Calculated properties

Formula	System	Method	Remark	QTAIM charge of the reacting Mg atom in the transition state [e]	QTAIM charge of the reacting O atom in the transition state [e]	QTAIM charge of the reacting C atom in the transition state [e]	QTAIM charge of the reacting Cl atom in the transition state [e]
clean MgO(100) surface	etch step CH3Cl(g) → CH3 (on 1 O) + Cl (on 1 Mg) (CH3Cl breaking its C-Cl bond), 1.41 nm² supercell	r2SCAN+rVV10	charges from the smooth valence density	1.68	-1.66	0.00	-0.71